DFT results

r2SCAN+U run on Ag2CrF6 (space group P-1) finished: volume = 13.4 Å³/atom